DFT results

Crystal & Symmetry & Case & Functional & Calculated Eg (direct) [eV] & expt. \\
\hline
Al₄As₃Bi & P4̄3m & on the lattice of Ga4As3Bi & hybrid DFT (HSE06) & 1.001 & - \\
Zn₅Be₃S₅Se₃ & P3m1 & - & DFT (LDA) & 1.686 & - \\
SnMg₄Se₂Te₃ & R3m & +1% biaxial strain in the (0001) plane & hybrid DFT (HSE06) & 1.462 & - \\
Al₂BP₂As & P3m1 & -0.5% biaxial strain in the (10-10) plane & GW (G0W0 from r2SCAN) & 2.225 & - \\
PtPd₂Cs₂Se₄ & Fmmm & - & PBE0 & 2.783 & - \\
Be₄RbAs₃ & P4/mmm & - & hybrid DFT (HSE06) & 1.504 & - \\
CdCu₂SiSe₂Te₂ & C2 & - & GW (G0W0 from r2SCAN) & 0.979 & - \\
In2GeTe & I-42d & -1.6% biaxial strain in the (001) plane & hybrid DFT (HSE06) & 0.451 & - \\
ZrCaP₂O₈ & C2/m & - & hybrid DFT (HSE06) & 5.570 & - \\
GaInP₂ & P3m1 & -0.75% uniaxial strain along [1-100] & WC & 0.554 & unstrained Ga0.5In0.5P (alloy, F-43m): band gap 1.98 eV \\
Sb₂GeO₅ & Cmc2₁ & - & LC-ωPBE & 8.738 & - \\
ZnMgSSe & R3m & -2.4% biaxial strain in the (10-10) plane, other dimensions held & DFT (LDA) & 2.144 & - \\